First-principles data

The (001) surface of TaW2B (space group Cmcm) was studied in r2SCAN, where its E_surf equals 3.67 J m-2.
Ge4Si5O18 (space group C2) was studied in r2SCAN, where its net magnetic moment μ equals 0.00 μ_B/atom.
Within r2SCAN+rVV10, KAu11Ga20 (space group P4/mmm) is found to have a shear modulus of elasticity of 18 GPa and an E-modulus of 51 GPa.
Within r2SCAN+rVV10, Cs1 La1 S2 (space group #166) is found to have an E_form of -2.19 eV per atom.
Within r2SCAN, Ca1 Li1 N4 (space group #123) is found to have a ρ_calc of 2.45 g/cc, a decomposition energy ΔEd (compound minus competing phases) of -1 meV per atom, an atomization energy per atom of 4.27 eV per atom and a density of states at the Fermi level of 0.37 per eV per atom.
Si2 Te3 (space group #1) (temperature: 300) was studied in r2SCAN+rVV10, where its κL,c(300 K) from DFT (r2SCAN) + phonon BTE equals 0.89 W/mK.
Within r2SCAN, for the best-conducting or the mean polarisation, C1 S2 Ta2 (space group #164) (remark: above a zero of ε1 at 1.80 eV that is too damped to count) is found to have a first plasmon energy Ep (best-conducting or mean polarisation) of 22.67 eV.
delafossite AgFeO2 (space group R-3m) (temperature: 300) was studied in r2SCAN+U (remark: without scattering by spins), where its largest eigenvalue of κ_lat (r2SCAN+U, phonon BTE, T = 300 K) equals 27.09 W/mK, its directionally averaged isotopically pure lattice thermal conductivity κ_lat at 300 K from the Boltzmann transport equation with r²SCAN+U equals 20.78 W/mK, its BTE-calculated LTC along the a axis at 300 K using r2SCAN+U equals 17.34 W/mK, its b-axis κL at 300 K from the phonon BTE with r2SCAN+U equals 17.34 W/mK and its r²SCAN+U Boltzmann transport lattice thermal conductivity κ_lat along [001] at 300 K equals 27.09 W/mK.